Calculations on In₃Ag₇Au₂ (Amm2) with PET-MAD-S 1.6 (machine-learned potential) yield a formation enthalpy of 0.00 eV atom⁻¹. With LDA, we obtain for Pt3S2Se4 (Cm) a formation enthalpy of -0.45 eV atom⁻¹. With PBEsol, we obtain for Cr2Ti2HfZrN6 (C2) (remark: doubtful: it includes the strain energy of another functional's geometry) a formation enthalpy of -1.45 eV atom⁻¹. With AM05, we obtain for a sheet of TiSn2S6 (C2/m) (1 layer) (remark: doubtful: it includes the strain energy of another functional's geometry) a formation enthalpy of -0.66 eV atom⁻¹. With r2SCAN, we obtain for an atomically thin sheet of MoWTe₄ (Pmn2₁) (1 layer) (remark: doubtful: it includes the strain energy of another functional's geometry) a formation enthalpy of -0.18 eV atom⁻¹. With LDA, we obtain for Na₄SiGeO₆ (Cm) (remark: doubtful: it includes the strain energy of another functional's geometry) a formation enthalpy of -2.33 eV atom⁻¹. Calculations on InAgRb₂Br₃Cl₃ (Fmm2) with PBE (remark: doubtful: it includes the strain energy of another functional's geometry) yield a formation enthalpy of -1.28 eV atom⁻¹. With r2SCAN+D3(BJ), we obtain for TiHfS₂Se₂ (P2/m) a formation enthalpy of -1.57 eV atom⁻¹. With MACE-MPA-0 (machine-learned potential), we obtain for an atomically thin sheet of ZrSSe (Cm) (1 layer) (remark: doubtful: it includes the strain energy of another functional's geometry) a formation enthalpy of -1.43 eV atom⁻¹. Calculations on Mg₂SiGeP₄ (I-4) with r2SCAN yield a formation enthalpy of -0.46 eV atom⁻¹. With MS2, we obtain for NiHf₃Si₄ (Pm) (remark: doubtful: it includes the strain energy of another functional's geometry) a formation enthalpy of -0.46 eV atom⁻¹. With vdW-DF-C09, we obtain for an atomically thin sheet of Sb₄S₃Te₃ (Cm) (1 layer) (remark: doubtful: it includes the strain energy of another functional's geometry) a formation enthalpy of -0.21 eV atom⁻¹.